Task: estimate the hybrid DFT (HSE06) result for an O vacancy close to the interface between SiO$_2$ and the underlying Si$_3$N$_4$ (within a-SiO$_2$, 4.1 Å beyond interface 2, first shell of 2 Si) (remark: one site in one model; shallow levels aren't counted; includes a wider rearrangement of the stack).
Answer: equilibrium charge state for E$_F$ = E$_{VBM}$ of a-Si$_3$N$_4$ 2 e and stable charge q with the Fermi energy at the amorphous Si$_3$N$_4$ conduction-band edge -2 e